Compound  Case  Functional  Remark  Decimal logarithm of the lowest-barrier H₂ hopping rate per second at 100 °C, charge 0
an interstitial H2 molecule in amorphous InGaZnO4 (cooled at 3 K/ps)  mean over sites beside voids  r²SCAN + transition-state theory  a learned potential made the glass; not checked against measurements  -0.1